Simulation summary

ordered In0.6Al0.4As [C2/m], neutral missing Al atom (v_Al), 30-atom cell, from the pure elements by r²SCAN+rVV10 -> formation energy 1.96 eV